DFT results

With r2SCAN, we obtain for Ge migration by the vacancy mechanism in NbN [P-6m2] (on Nb's site, paired with a vacancy of Nb) a germanium Bader net charge in the minimum-energy state of 1.22 e, a μ(Ge) in the lowest-energy state of 0 Bohr magnetons, a relaxation volume in the lowest-energy state of -1.7 Å³ and a shortest Ge–N interatomic distance in the most stable configuration of 1.84 Å.